Computed values

crystal  space group  system  theory  remark  result
isolated lithium atom on a free-standing hexagonal BN monolayer with a single nitrogen vacancy  -  where it lands from below  r²SCAN+rVV10  this method missed its lab check  height relative to the layer mid-plane (negative below) -1.77 Å
AlBr on Al/Sc-terminated Al3Sc(111)  -  -  optB88-vdW//rev-vdW-DF2  the same calculation in rev-vdW-DF2 missed its lab check  adsorption energy, with more negative values meaning stronger binding -1.99 eV; ΔE_f (vs. Al(s), HBr(g), H2(g)) -1.79 eV
HfO4Si  I41/amd, #141  N incorporated on the O sublattice, in its lowest form at each charge  HSE06 hybrid DFT  not checked against measurements  trap level E_t − E_v (-1/0) 2.61 eV; shift per unit pressure of the (0/-1) defect level measured from the valence band edge, E_T − E_V 4 meV/GPa; pressure coefficient of the (0/-1) transition level relative to the conduction band, as depth below the CBM 20 meV/GPa
gaseous BMe2(OiPr)  -  name: isopropoxydimethylborane  binary-encounter-Bethe (BEB) theory on Hartree-Fock orbitals with an ωB97M-V threshold  not checked against measurements  total cross section for ionization by electron impact at 100 eV 16.4 Å²; total cross section for ionization by electron impact at 200 eV 13.2 Å²; total cross section for ionization by electron impact at 500 eV 7.79 Å²; total cross section for ionization by electron impact at 1000 eV 4.73 Å²
amorphous InGaZnO4 (a-InGaZnO4)  -  O atom (neighbours Zn at 1.90 Å (which has 3 O), In at 2.05 Å (5 O), In at 2.23 Å (6 O); 2.97 Å from the defect) at an O vacancy (charge +1; the missing O was bonded to 1 Ga and 3 Zn; nearest metals Zn at 1.8 Å, Zn at 1.9 Å, Zn at 2.6 Å, Ga at 3.0 Å and In at 3.4 Å)  r2SCAN meta-GGA  a learned potential made the glass; this form is never the stable one in HSE06  local s spin magnetization inside the PAW sphere 0.006 electrons; p-electron spin moment of the atom within its PAW sphere 0.083 electrons
adsorbed CH3CH2OH on Co(0001)  -  -  RPBE//rev-vdW-DF2  the same calculation in rev-vdW-DF2 missed its lab check  adsorption energy, with more negative values meaning stronger binding 0.07 eV; formation energy referenced to gas-phase CH4, H2O and H2 2.00 eV
AlRu  Pm-3m, #221  neutral vacant Ru site, removed Ru referred to the pure element  RPBE on rescaled r²SCAN geometries  not checked against measurements  formation energy 1.62 eV
one added water molecule (whole or as two hydroxyls) in amorphous In2O3  -  at a site beside a void where it rests at charge 0 as two hydroxyls, with O bonded to In at 2.14 Å, In at 2.20 Å, and O bonded to In at 2.15 Å, In at 2.22 Å, In at 2.23 Å, Fermi level at the conduction band minimum, against water vapour  HSE06 hybrid DFT  a learned potential made the glass; not checked against measurements, and a related check on crystals missed; without dispersion; one site in one model  E_f (q = 0) -1.19 eV
AlN(10-10), with one NH2 on each top Al and one H on each top N, after adsorbing 1.1 HF per nm²  -  0.93 nm² cell  r²SCAN+rVV10  -  E_VBM − E_vac for the upper half of the slab -5.13 eV; LUMO level of the upper half of the slab relative to vacuum -0.94 eV
N2OSi2  Cmc21, #36  Al incorporated on the Si sublattice, charge 0, spin 1/2, about C1 symmetry, nucleus: O with 1 Si at 1.59 Å and 1 Al at 1.69 Å, 2.88 Å from the atom with the most spin  HSE06 hybrid DFT  -  ¹⁷O principal hyperfine coupling constant (smallest in magnitude) 2.98 MHz; intermediate-magnitude principal value of the ¹⁷O hyperfine tensor 3.13 MHz; ¹⁷O principal hyperfine coupling constant (largest in magnitude) -5.43 MHz; A_iso^core(¹⁷O) 2.23 MHz
β-Si3N4(0001) with 6.0 NH2 and 6.0 NH per nm²  -  surface N atom (bonded to H and Si, and to Ti of the adsorbate; accepting an H bond from N; 0.1 Å above the adsorbate-free surface's top heavy atom) beside intact adsorbed TiI4, coverage 0.67 per nm²  HSE06 ΔSCF on r²SCAN+rVV10 geometries  its lab check passed, but had no case like this; a bond of the surface opens  N 1s XPS peak position on a binding-energy scale zeroed at the adsorbate-free surface's vacuum level and calibrated with one measured line 400.92 eV; N 1s CLS relative to the substrate component 0.48 eV
gas-phase reaction cyclo[CH(CH2CH3)CH2CH2CH2CH2CH2] → cyclo[CH2CH2CH2CH2CH2CH] + C2H5  -  -  PBE0-D3(BJ)  -  reaction enthalpy at 298 K 347.0 kJ/mol; entropy change on reaction at a temperature of 298 K and a pressure of 1 bar 204 J/(mol K)